formula & symmetry & case & theory & remark & result \\
\hline
lanthanum manganese carbide (La2MnC4) & Ibam & - & r2SCAN + SOC & - & orbital moments (spins along b, Mn) 0.019 μB; orbital moments (spins along c, Mn) 0.021 μB \\
AuSn3As & C2/m & - & r2SCAN+rVV10 & - & field gradient Vzz (Au) -11.6 ×10²¹ V/m²; field gradient's asymmetry (Au) 0.42; quadrupole coupling size (Au) 154 MHz; highest NQR line (Au) 79.0 MHz \\
lutetium tungsten oxide (Lu2WO6) & P2_12_12_1 & W self-interstitial (W(i)), optimal growth conditions for forming the defect & r2SCAN with HSE06 band edges & further charges may be stable; From another starting structure this defect rearranged the whole cell, so a lower form exists, its energies are upper limits, and its levels may be wrong & formation energy with Fermi level at valence band top (charge +6) -14.43 eV; formation energy with Fermi level at valence band top (charge +5) -12.06 eV; formation energy with Fermi level at valence band top (charge +4) -9.10 eV; formation energy with Fermi level at valence band top (charge +3) -5.81 eV; formation energy with Fermi level at valence band top (charge +2) -3.25 eV; formation energy with Fermi level at valence band top (charge +1) 0.23 eV \\
intermetallic Sc3FeAu2 & P4/mmm & - & r2SCAN + SOC & - & orbital moments (spins along a, Fe) 0.060 μB \\